Calculated properties

r2SCAN+rVV10 gives the reaction SiHMe3 → SiMe3* + H* (dissociative adsorption) on bare Cu(111) (0.88 nm² cell) (remark: this method missed its lab check on barriers) an activation barrier (from the adsorbed state) of 0.16 eV, a transition-state energy (relative to the separated reactants) of -0.52 eV, a reverse barrier of 0.56 eV and an overall barrier (largest rise from any state to a later one) of 0.16 eV.
HISS predicts that a complex of a Ga vacancy and substitutional Cd on the Ga site (V_Ga–Cd_Ga) in wurtzite gallium nitride (total magnetic moment 2 μB for q = +2 and 1 μB for q = +1) (remark: the same atoms are lower as another defect; from an extrapolated curve; such barriers missed their lab check, and real ones can be far lower) has a classical capture barrier from the configuration-coordinate curves (electron capture at charge +2) of 1.73 eV.
G0W0@ωB97X-D3(BJ)//ωB97X-D3(BJ) gives gaseous SbCl2(OiPr) (name: dichloro(isopropoxo)antimony) (remark: not checked against measurements) a binding energy of occupied level 8 (counted from the highest, with levels of like energy grouped) of 12.9 eV, a binding energy of occupied level 9 (counted from the highest, with levels of like energy grouped) of 13.7 eV, a binding energy of occupied level 10 (counted from the highest, with levels of like energy grouped) of 13.8 eV, a binding energy of occupied level 11 (counted from the highest, with levels of like energy grouped) of 13.8 eV, a binding energy of occupied level 12 (counted from the highest, with levels of like energy grouped) of 15.1 eV and a binding energy of occupied level 13 (counted from the highest, with levels of like energy grouped) of 15.5 eV.
ωB97X-D3(BJ) predicts that gaseous CrCp(NH2) (name: amido(cyclopentadienyl)chromium) has a Hirshfeld charge on the Cr atom of 0.44 e, a Hirshfeld charge on the cyclopentadienyl ligand of -0.19 e, a Hirshfeld charge on the amido ligand of -0.26 e, a Hirshfeld spin population on the Cr atom of 3.78, a Hirshfeld spin population on the cyclopentadienyl ligand of 0.19 and a Hirshfeld spin population on the amido ligand of 0.02.
r2SCAN+rVV10 on r2SCAN geometries gives an extra Ir atom in amorphous Ga2O3 (charge 0, mean over cells) (remark: not checked against measurements; a learned potential made the glass; charge or spin leaves the guest in some cells) a barrier to migrate 10 Å from its lowest site of 3.10 eV.
rev-vdW-DF2 gives a 6-layer stack of BN in Ab Ca Bc Ca Ab Bc stacking (sites lettered from the bottom, anions in capitals) (remark: not checked against measurements) a valence band maximum relative to the vacuum above of -5.672 eV and a conduction band minimum relative to the vacuum above of -1.603 eV.
PBEsol ΔSCF on r2SCAN+rVV10 geometries predicts that a Si atom (bonded to 2 H and 2 Cl, and to O of the surface) of intact adsorbed SiH2Cl2 on AlN (10-10) face with all top aluminum sites singly occupied by OH and all top nitrogen sites singly occupied by hydrogen (θ = 1.08 nm⁻²) (remark: not checked against measurements; the surface is metastable, as it has a lower form) has a core-level Si 2p3/2 binding-energy shift (relative to Si bonded to 2 H and 2 Cl in gaseous SiH2Cl2) of -2.04 eV.
r2SCAN+rVV10 gives substitutional Be on the In site (Be_In) in zinc-blende indium antimonide a Bader charge of the Be atom (defect charge -1) of 1.46 e.
GGA-PBEsol gives a 4-atom nickel cluster adsorbed on the α-cristobalite SiO2(101) surface bearing 2.4 trimethylsiloxy and 2.4 OH groups per nm² (most stable structure located, not reacted with the substrate) (remark: the same calculation in r2SCAN+rVV10 missed its lab check; may include a change of the surface itself; an atom lies within the surface; rests on an intact structure that is metastable against reacting with the surface; the flat form isn't level) a binding energy per atom against isolated adatoms (positive if bound) of 0.69 eV, an energy to detach one atom as an isolated adatom of 1.26 eV, an energy per atom relative to the bulk metal of 2.37 eV, a binding energy per atom against free atoms (positive if bound) of 3.09 eV and an energy to split into adsorbed clusters of 2 and 2 atoms of 3.34 eV.
rev-vdW-DF2 predicts that CoCl2* dissociation to CoCl* and Cl* on the Al/Co-terminated CoAl(110) surface with 17.6 preadsorbed Co atoms per nm² (cell cross-section 0.91 nm^2) (remark: this method missed its lab check on clean surfaces' barriers; it may split as it lands; the barrier may be too high, as the path starts above the reactants' lowest state) has an activation barrier from the adsorbed reactant of 0.33 eV.
r²SCAN predicts that a Zn atom (bonded to 4 O; 3.82 Å from the defect) at an O vacancy holding two H (charge 0; as two H on metals; the missing O was bonded to 1 In, 1 Ga and 1 Zn; nearest metals Ga at 1.7 Å, Zn at 2.1 Å, In at 2.2 Å, Zn at 3.4 Å and Ga at 3.5 Å) in amorphous In-Ga-Zn-O (In:Ga:Zn = 2:1:2) (remark: such values missed their lab check; a learned potential made the glass; the sign means little, as η is near 1) has a quadrupole coupling C_Q of ⁶⁷Zn of -21.7 MHz and a field-gradient asymmetry η of 0.91.
HSE predicts that interstitial F (F_i) in cubic Mg3CdTe4 (P-43m) (ordered alloy) (remark: a lower state may be missing; spin-orbit coupling matters here, and is left out; the host's gap may be too narrow; this method missed its lab check) has a transition level above valence band (+1/-1) of 0.53 eV and a transition level below conduction band (+1/-1) of 2.23 eV.
ωB97M-V/C-PCM//B3LYP-D4 with no outer waters and a literature proton hydration energy gives the aqueous equilibrium [MoO2(HPO4)(OH)(H2O)2]⁻ ⇌ [MoO3(HPO4)]²⁻ + 2 H2O + H⁺ (ligand, in any protonation state: phosphate) (remark: the same calculation in ωB97M-V/SMD missed its lab check) a pKa at 25 °C of 4.4.
B3LYP-D4/C-PCM with no outer waters predicts that aqueous [Y(HSO4)(H2O)8]²⁺ (tricapped trigonal prismatic, singlet, ligand bound by 1 sulfuryl O, protonated at sulfuryl O; ligand, in any protonation state: sulfate) has a O-H bond length of the most positive H of 0.972 Å, a zero-point energy of 590.6 kJ/mol and a coordination number of Y of 9.
r2SCAN+rVV10 predicts that the reaction Si-O + CH3OH → Si-OCH3 + H-O of one molecule with one Si-O bond in Zn2SiO4 (amorphous) (one typical bond, r(Si–O) = 1.62 Å, CN(attacked Si) = 4 O, CN(leaving O) = 1 Si + 2 Zn, θ at O = 120°, 141° relative to the bond) (remark: a learned potential made the glass; other bonds change too; rough, as the saddle's unstable mode wasn't resolved; leaves out any barrier to the bond's final parting) has a zero-point correction to the transition-state energy (relative to the free gas and the empty glass) of 0.08 eV.
harmonic transition-state theory on rev-vdW-DF2 gives bond scission in SiH2I2* giving SiH2I* + I* on Si-terminated tetragonal WSi2(112) after adsorption of an additional 14.5 Si atoms nm⁻² (cell cross-section 1.24 nm^2) (remark: this method missed its lab check on clean surfaces' barriers; the barrier may be far too high, as the path may not begin at the reactant's lowest pose; the search may have missed a lower arrangement of the layer) a log10 of the reaction probability per collision from the gas (300 °C) of -0.7.
ωB97X-V predicts that the reactant complex of the gas-phase protolysis RuOF4 + H2O2 → RuO(OOH)F3 + HF (singlet) has a Ru-F distance (bond that the reaction breaks) of 1.87 Å, a Ru-F Mayer bond order (bond that the reaction breaks) of 0.74, a H-O distance (bond that the reaction breaks) of 0.98 Å, a H-O Mayer bond order (bond that the reaction breaks) of 0.95, a Ru-O distance (bond that the reaction forms) of 2.39 Å and a Ru-O Mayer bond order (bond that the reaction forms) of 0.36.
a collision-limit estimate on PBE0-D3(BJ) predicts that the gas-phase reaction Hf(SiMe3)(OMe)3 → Hf(OMe)3 + SiMe3 (remark: not checked against measurements) has a log10 of an upper bound on the high-pressure rate constant in s⁻¹ (200 °C) of -8.7, a log10 of an upper bound on the high-pressure rate constant in s⁻¹ (300 °C) of -3.8 and a log10 of an upper bound on the high-pressure rate constant in s⁻¹ (400 °C) of -0.3.
detailed balance with unit sticking on r2SCAN+rVV10//rev-vdW-DF2 gives Hdmap adsorbed on Al-terminated NiAl(100) (Hdmap: 1-dimethylamino-2-propanol) (remark: the same calculation in rev-vdW-DF2 missed its lab check on binding energies) a log10 of the desorption rate constant in s⁻¹ (200 °C) of 0.3, a log10 of the desorption rate constant in s⁻¹ (300 °C) of 3.5 and a log10 of the desorption rate constant in s⁻¹ (400 °C) of 5.7.
TASK gives V_O with added H near the a-Hf0.5Zr0.5O2/a-SiO2 interface (0.3 Å into the a-Hf0.5Zr0.5O2 from interface 1) (remark: one site in one model; shallow levels aren't counted; the passivant doesn't stay bonded at the defect; includes a wider rearrangement of the stack; its depth differs with its charge) a stable charge with the Fermi level at the VBM of amorphous Hf0.5Zr0.5O2 of 3 e and a stable charge with the Fermi level at the CBM of amorphous Hf0.5Zr0.5O2 of -1 e.
G₀W₀@r2SCAN + r2SCAN relaxation energies gives substitutional Ta on the Zn site (Ta_Zn) in cubic MgZn3Se4 (P-43m) (ordered alloy) (remark: spin-orbit coupling matters here, and is left out; less sure for a partly filled d or f shell; an unsure finite-size correction; the host's gap may be too narrow; not converged with the cell's size; not checked against measurements) a transition level above valence band (+3/+2) of 0.88 eV.
PBEsol on r2SCAN geometries gives Hf interstitial in a-Ru37Ta37N26 (initial guess: largest voids, structure relaxed, mean across sites) (remark: the same calculation in r2SCAN missed its lab check; a learned potential made the glass; other atoms move most in some hops; single hops understate the barrier to diffusion) a barrier of the easiest single hop of 2.25 eV and a solution energy at the easiest hop's saddle (against bulk Hf) of 1.19 eV.
r2SCAN+rVV10 predicts that the band of the Hf-O stretch of O bonded to three Hf and Si (one mode per cell) at the reacting site after the step O-H* + Si(nPr)Cl3 → O-Si(nPr)Cl2* + HCl on hydroxylated (-111) face of monoclinic-phase HfO2 with singly coordinated OH at 2.3 nm⁻² and bridging OH at 2.3 nm⁻² (supercell cross-section 1.3 nm²) (remark: such values missed their lab check in r2SCAN+rVV10; the product may have lower forms; less sure, as it couples to atoms that were held) has a harmonic wavenumber of 450 cm-1 and a harmonic wavenumber with D in place of H of 443 cm-1.
r2SCAN+rVV10 predicts that substitutional H on the S site (H_S) in triclinic Ge4Se3S (P-1) (ordered alloy) has a Bader charge of the H atom (defect charge +1) of -0.37 e and a Bader charge of the H atom (defect charge -1) of -0.38 e.
r2SCAN+rVV10 predicts that the reaction C(CH3)3* → H* + CH2C(CH3)2(g) (β-hydride elimination; the group's β H atom goes to the Al atom that bore the alkyl) at two bonded surface atoms (Al-C(CH3)3 and bare As) on otherwise uncovered (110) surface of AlAs (periodic surface cell, 1.36 nm²) (remark: the saddle covers only part of the step) has a zero-point correction to the activation barrier of -0.21 eV.
r2SCAN+rVV10 gives the band of the bend of SiH bonded to three Ir (the lower in wavenumber of 2 such; one mode per cell) at the reacting site after the step SiH3* → SiH2* + H* (earlier: SiH4 dissociates at its bond to H) on Ir(111) with no preadsorbed species (supercell cross-section 1.0 nm²) (remark: not checked against measurements; one H had left the Si atom beforehand, which the equation doesn't show; the product may have lower forms) an infrared intensity (per cell, field normal to the surface) of 0.0 km/mol.
r2SCAN ΔSCF on HSE06 geometries gives a C atom (bonded to 1 O at 1.42 Å and 3 Si at 1.89 to 1.95 Å; 3.2 Å from the defect's centre; 0.8 Å into the 4H-SiC from the interface at the C face (000-1) of 4H-SiC) at interstitial H (charge +1; 0.2 Å into the amorphous SiO2 from the interface at the C face (000-1) of 4H-SiC) in a stack of nitrided SiO2 on the 4H-SiC{0001} faces (remark: atoms' shifts narrowly missed their lab check; one small model of the interface) a core-level C 1s binding-energy shift (relative to the mean line inside the 4H-SiC without the defect) of 2.86 eV.
TASK predicts that N on Si's site near the interface of nitrided SiO2 on Si(001) (distance from interface 1 into the Si: 4.2 Å) (remark: one site in one model; one charge is only metastable; the same calculation in HSE06 missed its lab check) has a transition level above valence band of Si (+1/0) of -0.23 eV.
ωB97X-D3(BJ) predicts that the reactant adduct in the vapor-phase ligand-exchange step NbH2Cl3 + BH3 → NbH3Cl2 + BH2Cl (spin-zero state) has a H-B Mayer bond order (additional bond between the two reactants) of 0.61 and a total Hirshfeld charge on the first reactant's atoms of 0.11 e.
r2SCAN ΔSCF on r2SCAN+rVV10 geometries gives a Cl atom (bonded to C of the surface) of reacted SiCl4 (split into Cl3Si (on C) and Cl (on C)) on bare diamond(100), with symmetric dimers (2×1) (coverage 0.99 per nm²) (remark: not checked against measurements; other products may be lower) a core-level Cl 2p3/2 binding-energy shift (relative to Cl bonded to Si in gaseous SiCl4) of -1.67 eV, an initial-state part of the Cl 2p3/2 shift (relative to Cl bonded to Si in gaseous SiCl4) of 0.14 eV and a final-state (screening) part of the Cl 2p3/2 shift (relative to Cl bonded to Si in gaseous SiCl4) of -1.81 eV.
PBEsol on r2SCAN geometries predicts that substitutional Zn on the Al site (Zn_Al) in hexagonal vanadium aluminum carbide (P6_3/mmc) (remark: not checked against measurements) has a solution energy (against bulk Zn and bulk Al) of 0.49 eV.
B3LYP-D4/C-PCM gives the first transition state in the aqueous cleavage of the Si-C bond of SiF3-CH2Cl (a cluster model of a low-k film, as made or after a plasma) by acid hydrolysis with H3O⁺ (3 further explicit waters, etchant at 1 mol/L, associative path; at this point: Si-O forms and H transfer) a Si-C distance (bond to the leaving group) of 1.900 Å, a magnitude of the imaginary frequency of 499 cm-1, a Si-O distance (forming bond) of 1.878 Å and an angle between the forming bond and the bond to the leaving group of 178 degrees.